DFT results

methylated amorphous SiO2 with 2.8 × 10¹⁴ Si-CH3/cm² and 1.4 × 10¹⁴ OH/cm² (SiOCH model), RuO4 adsorbed on a full inhibitor layer of butyl(dimethylamino)dimethylsilane (bound by SiMe2(nBu)(NMe2) + H* → SiC6H15* + C2H7N; 0.7 per nm²), 1.45 nm² cell by transition-state theory on rev-vdW-DF2//r2SCAN+rVV10 (remark: not checked against measurements; one patch of a glass that a learned potential made; the slab may have a lower form; with estimated vibrations) → log10(k_des/s⁻¹) for molecular desorption at 150 °C 12.5
bare W(110), bis(ethylcyclopentadienyl)ruthenium adsorbed on a full inhibitor layer of bis(dimethylamino)dimethylsilane (bound by SiMe2(NMe2)2 → SiC4H12N* + C2H6N*; 1.3 per nm²), 1.48 nm² cell by transition-state theory on rev-vdW-DF2//r2SCAN+rVV10 (remark: not checked against measurements; with estimated vibrations) → log10(k_des/s⁻¹) for molecular desorption at 150 °C 12.1